First-principles data

Calculations on B2 ScCu with PET-OMAD-S (machine-learned potential) yield a VRH shear modulus G of 40.73 GPa, an E_Hill of 106.2 GPa, a single-crystal elastic constant C11 of 126.0 GPa, a single-crystal elastic constant C12 of 72.51 GPa, a single-crystal elastic constant C44 of 53.98 GPa and a largest normal-mode wavenumber at the simulation cell's Brillouin-zone center of 241.1 cm^-1.